First-principles data

HSE06 run on Sc₂Ir₃Rh₃B₄ (space group No. 10) finished: density of states within about 0.4 eV of the Fermi level = 0.268 states/eV per atom
LDA run on Ti₃O₄ (space group No. 139), F_O center (4-fold site), 1 out of 20 finished: density of states within about 0.4 eV of the Fermi level = 0.407 states/eV per atom
OFR2 run on Na₂Li₂PtO₄ (space group No. 8) (remark: doubtful: a missing or small moment may come from starting with too little spin, or none) finished: density of states within about 0.4 eV of the Fermi level = 0.734 states/eV per atom
r2SCAN run on ZrPd₂Si₂ (space group No. 36), V_Zr⁰ center, 30-site supercell finished: density of states within about 0.4 eV of the Fermi level = 0.407 states/eV per atom
r2SCAN+SOC run on La2ScRh4P3 (space group P-4m2), Sb substituting for P (8-fold site), 1 in 12 finished: density of states within about 0.4 eV of the Fermi level = 0.572 states/eV per atom
r2SCAN-L run on MgAuCu₂ (space group No. 139), Pd_Au center, Pd doping level: 20% finished: density of states within about 0.4 eV of the Fermi level = 0.299 states/eV per atom
PBEsol run on TaWMo₂Co₁₂ (space group No. 187), Nb_Mo center, 1 out of 6 finished: density of states within about 0.4 eV of the Fermi level = 0.906 states/eV per atom, spin polarisation near the Fermi level = -1.63 %, net spin moment of the cell = 4.27 μB, largest spin moment on one atom = 0.170 μB
PBEsol run on Hf₃PtAl₃Ge₂ (space group No. 157), V_Hf⁰ center, 27-site supercell finished: density of states within about 0.4 eV of the Fermi level = 0.541 states/eV per atom
r2SCAN+SOC run on Pt5Al (space group C2/m), Zn substituting for Pt (site 2 of 3), 1 in 30 finished: density of states within about 0.4 eV of the Fermi level = 0.662 states/eV per atom
v2-sregTM run on Pt₃Pd₃GeSi₂ (space group No. 143), Pt_Pd⁰ center, 27-site supercell finished: density of states within about 0.4 eV of the Fermi level = 0.217 states/eV per atom
SG4 run on Na₆CdGe₂ (space group No. 12) finished: density of states within about 0.4 eV of the Fermi level = 0.196 states/eV per atom
HSE06 run on AgBiTe₂ (space group No. 166) finished: density of states within about 0.4 eV of the Fermi level = 0.075 states/eV per atom
r2SCAN run on Mg3Rh3Ge (space group R-3m), neutral Mg vacancy, 28-atom cell finished: density of states within about 0.4 eV of the Fermi level = 0.281 states/eV per atom
r2SCAN run on MnFePd2PtNi3 (space group Pmmm) finished: density of states within about 0.4 eV of the Fermi level = 0.532 states/eV per atom, spin polarisation near the Fermi level = -37.69 %, largest spin moment on one atom = 3.912 μB
r2SCAN run on Mg₆Pt₈ZnCd (space group No. 65) finished: density of states within about 0.4 eV of the Fermi level = 0.216 states/eV per atom, energy of mixing from Mg3Pt4Zn and Mg3Pt4Cd in the I4/mmm structure = 4.925 meV/atom
PBEsol run on Pt2Cu3Al4 (space group P2/m) finished: density of states within about 0.4 eV of the Fermi level = 0.353 states/eV per atom
PBEsol run on Ga3Al2As5 (space group C2/m) finished: density of states within about 0.4 eV of the Fermi level = 0.455 states/eV per atom
r2SCAN+SOC run on TiW₇ (space group No. 115), Re_W center (site 2 of 3), 1 out of 28 finished: density of states within about 0.4 eV of the Fermi level = 0.571 states/eV per atom
r2SCAN+D3(BJ) run on Nb₃Ru₄Cu (space group No. 139) finished: density of states within about 0.4 eV of the Fermi level = 0.427 states/eV per atom
HSE06 run on Mo₄NiCuAl₁₀ (space group No. 47), V_Al⁰ center (next to 8 Al and 4 Mo), 32-site supercell finished: density of states within about 0.4 eV of the Fermi level = 0.351 states/eV per atom, spin polarisation near the Fermi level = -29.29 %, net spin moment of the cell = 3.508 μB, largest spin moment on one atom = 1.106 μB
AM05 run on BaZnIn6 (space group P4/mmm), neutral In vacancy (next to 3 In and 2 Zn), 32-atom cell finished: density of states within about 0.4 eV of the Fermi level = 0.325 states/eV per atom
r2SCAN run on Ba₂Au₅As₃ (space group No. 21) finished: density of states within about 0.4 eV of the Fermi level = 0.294 states/eV per atom
r2SCAN run on Sc₄AuGa₃ (space group No. 123), Au_Ga⁰ center (site 1 of 2), 32-site supercell finished: density of states within about 0.4 eV of the Fermi level = 0.600 states/eV per atom
r2SCAN+SOC run on Hf₂RuGe₂ (space group No. 127), Hf_Ru⁰ center, 30-site supercell finished: density of states within about 0.4 eV of the Fermi level = 0.438 states/eV per atom